{"formula": "initially clean Al(111) with 1.2 O atoms added per nm²", "case": "recoil ejection of Al from the surface, θ = 0° kick along the outward normal to Al, anchored by 9 Al-Al and 1 Al-O bonds, 0.76 Å below the highest atom, 0.83 nm² cell, 0 K", "xc": "r2SCAN", "mean length of its Al–Al bonds with the surface prior to the kick [angstrom]": 2.86, "Al–O bond length to the surface before the recoil [angstrom]": 1.84, "net Bader charge of the kicked aluminum atom prior to recoil [e]": 0.69, "average QTAIM charge of the Al atoms directly bonded to it before the impulse [e]": 0.13, "average QTAIM charge of the O atoms directly bonded to it before the impulse [e]": -1.77}